{"formula": "Li2Mn3GeO8", "sg": "C2/m, #12", "xc": "r²SCAN+U", "nearest neighbours (Ge–O) [Å]": 1.89, "nearest neighbours (Mn–O) [Å]": 1.91, "nearest neighbours (Li–O) [Å]": 1.96}
{"formula": "C16H12N2O2", "sg": "P21/c", "xc": "r²SCAN+rVV10", "nearest neighbours (H–O) [Å]": 1.01, "nearest neighbours (C–H) [Å]": 1.08, "nearest neighbours (C–N) [Å]": 1.32, "nearest neighbours (C–O) [Å]": 1.34, "nearest neighbours (C–C) [Å]": 1.38}
{"formula": "Fe2V3Sb(PO4)6", "sg": "P1, #1", "xc": "r²SCAN+U", "nearest neighbours (P–O) [Å]": 1.49, "nearest neighbours (V–O) [Å]": 1.92, "nearest neighbours (Sb–O) [Å]": 1.93, "nearest neighbours (Fe–O) [Å]": 2.08}
{"formula": "SrLaAgTe2S", "sg": "Cmcm, #63", "xc": "r²SCAN+rVV10", "nearest neighbours (Ag–S) [Å]": 2.63, "nearest neighbours (Ag–Te) [Å]": 2.79, "nearest neighbours (La–S) [Å]": 2.95, "nearest neighbours (Sr–S) [Å]": 3.09}
{"formula": "K2Ni2(SO4)3", "sg": "P213", "xc": "r²SCAN+U", "nearest neighbours (S–O) [Å]": 1.47, "nearest neighbours (Ni–O) [Å]": 2.03, "nearest neighbours (K–O) [Å]": 2.82}
{"formula": "Ta2Nb5Al", "sg": "I4/mmm", "xc": "DFT (r2SCAN)", "nearest neighbours (Ta–Nb) [Å]": 2.84, "nearest neighbours (Nb–Al) [Å]": 2.86, "nearest neighbours (Nb–Nb) [Å]": 2.86}
{"formula": "MnFeCrO4", "sg": "P4122, #91", "xc": "r²SCAN+U", "nearest neighbours (Cr–O) [Å]": 2.00, "nearest neighbours (Mn–O) [Å]": 2.02, "nearest neighbours (Fe–O) [Å]": 2.03}
{"formula": "Sc8CTe4S3", "sg": "R-3m, #166", "xc": "DFT (r2SCAN)", "nearest neighbours (Sc–C) [Å]": 2.35, "nearest neighbours (Sc–S) [Å]": 2.57, "nearest neighbours (Sc–Te) [Å]": 2.92}
{"formula": "KAgP2O6", "sg": "P21/c", "xc": "DFT (r2SCAN)", "nearest neighbours (P–O) [Å]": 1.49, "nearest neighbours (Ag–O) [Å]": 2.31, "nearest neighbours (K–O) [Å]": 2.69}
{"formula": "BaIr2In5", "sg": "Immm", "xc": "DFT (r2SCAN)", "nearest neighbours (Ir–In) [Å]": 2.58, "nearest neighbours (Ba–In) [Å]": 3.70}
{"formula": "La5MgIn4", "sg": "P4/mmm, #123", "xc": "DFT (r2SCAN)", "nearest neighbours (La–In) [Å]": 3.39, "nearest neighbours (La–Mg) [Å]": 3.45}
{"formula": "K2Pu2I2Cl5", "sg": "I4/mmm", "xc": "r²SCAN+rVV10", "nearest neighbours (Pu–Cl) [Å]": 2.74, "nearest neighbours (Pu–I) [Å]": 3.18, "nearest neighbours (K–Cl) [Å]": 3.42}
{"formula": "Sr2MgPuO6", "sg": "P21/c", "xc": "DFT (r2SCAN)", "nearest neighbours (Pu–O) [Å]": 2.01, "nearest neighbours (Mg–O) [Å]": 2.09, "nearest neighbours (Sr–O) [Å]": 2.54}
{"formula": "BaNi2As2", "sg": "C2/c, #15", "xc": "DFT (r2SCAN)", "nearest neighbours (Ni–As) [Å]": 2.30, "nearest neighbours (Ba–As) [Å]": 3.28}
{"formula": "LiTiF4", "sg": "Cmmm", "xc": "r²SCAN+U", "nearest neighbours (Ti–F) [Å]": 1.89, "nearest neighbours (Li–F) [Å]": 1.99}
{"formula": "Co3Ni12Cu", "sg": "P4/mmm, #123", "xc": "DFT (r2SCAN)", "nearest neighbours (Co–Ni) [Å]": 2.43, "nearest neighbours (Ni–Cu) [Å]": 2.46, "nearest neighbours (Ni–Ni) [Å]": 2.46}
{"formula": "HfAlSi", "sg": "Cmcm, #63", "xc": "DFT (r2SCAN)", "nearest neighbours (Si–Si) [Å]": 2.61, "nearest neighbours (Al–Al) [Å]": 2.68, "nearest neighbours (Hf–Si) [Å]": 2.71}
{"formula": "Na2Ce2NpS6", "sg": "C2/m", "xc": "r²SCAN+rVV10", "nearest neighbours (Np–S) [Å]": 2.69, "nearest neighbours (Ce–S) [Å]": 2.82, "nearest neighbours (Na–S) [Å]": 2.91}
{"formula": "ZrTi2Ni2Pd2As4", "sg": "Pm, #6", "xc": "DFT (r2SCAN)", "nearest neighbours (Ni–As) [Å]": 2.30, "nearest neighbours (Pd–As) [Å]": 2.47, "nearest neighbours (Ti–As) [Å]": 2.61, "nearest neighbours (Zr–As) [Å]": 2.66}
{"formula": "ScTiCu4", "sg": "P4/mmm, #123", "xc": "DFT (r2SCAN)", "nearest neighbours (Cu–Cu) [Å]": 2.58, "nearest neighbours (Ti–Cu) [Å]": 2.59, "nearest neighbours (Sc–Cu) [Å]": 2.72}
{"formula": "MgBe2Br6", "sg": "C2/c, #15", "xc": "r²SCAN+rVV10", "nearest neighbours (Be–Br) [Å]": 2.18, "nearest neighbours (Mg–Br) [Å]": 2.51}
{"formula": "Li2CuHgF6", "sg": "P21/c, #14", "xc": "DFT (r2SCAN)", "nearest neighbours (Li–F) [Å]": 1.88, "nearest neighbours (Cu–F) [Å]": 1.90, "nearest neighbours (Hg–F) [Å]": 2.27}
{"formula": "BaWN3", "sg": "P1, #1", "xc": "DFT (r2SCAN)", "nearest neighbours (N–N) [Å]": 1.35, "nearest neighbours (W–N) [Å]": 1.76, "nearest neighbours (Ba–N) [Å]": 2.65}
{"formula": "CsCuHg2Cl8", "sg": "P-1, #2", "xc": "r²SCAN+rVV10", "nearest neighbours (Cu–Cl) [Å]": 2.17, "nearest neighbours (Hg–Cl) [Å]": 2.31, "nearest neighbours (Cs–Cl) [Å]": 3.44}
{"formula": "SrCu6Si2", "sg": "P4/mmm, #123", "xc": "DFT (r2SCAN)", "nearest neighbours (Cu–Si) [Å]": 2.39, "nearest neighbours (Cu–Cu) [Å]": 2.49, "nearest neighbours (Sr–Si) [Å]": 3.20}
{"formula": "Sr2Cu4BiSb3", "sg": "P-4m2, #115", "xc": "DFT (r2SCAN)", "nearest neighbours (Cu–Sb) [Å]": 2.55, "nearest neighbours (Cu–Bi) [Å]": 2.75, "nearest neighbours (Sr–Cu) [Å]": 3.41}
{"formula": "CsSrIrH6", "sg": "P312, #149", "xc": "DFT (r2SCAN)", "nearest neighbours (Ir–H) [Å]": 1.67, "nearest neighbours (Sr–H) [Å]": 2.44, "nearest neighbours (Cs–H) [Å]": 2.97}
{"formula": "ZnGa2Te2S2", "sg": "P1, #1", "xc": "r²SCAN+rVV10", "nearest neighbours (Ga–S) [Å]": 2.30, "nearest neighbours (Zn–S) [Å]": 2.34, "nearest neighbours (Ga–Te) [Å]": 2.60}
{"formula": "MnCr2HfS6", "sg": "R3, #146", "xc": "DFT (r2SCAN)", "nearest neighbours (Cr–S) [Å]": 2.41, "nearest neighbours (Mn–S) [Å]": 2.48, "nearest neighbours (Hf–S) [Å]": 2.50}
{"formula": "Sr3Fe2TeO9", "sg": "P-3c1, #165", "xc": "r²SCAN+U", "nearest neighbours (Fe–O) [Å]": 1.92, "nearest neighbours (Te–O) [Å]": 1.92, "nearest neighbours (Sr–O) [Å]": 2.59}
{"formula": "C9H19AlN2", "sg": "Pmmn, #59", "xc": "r²SCAN+rVV10", "nearest neighbours (H–C) [Å]": 1.08, "nearest neighbours (N–C) [Å]": 1.33, "nearest neighbours (N–Al) [Å]": 1.90}
{"formula": "Ba2GaSnS5", "sg": "Cmc21, #36", "xc": "r²SCAN+rVV10", "nearest neighbours (Ga–S) [Å]": 2.24, "nearest neighbours (Sn–S) [Å]": 2.50, "nearest neighbours (Ba–S) [Å]": 3.11}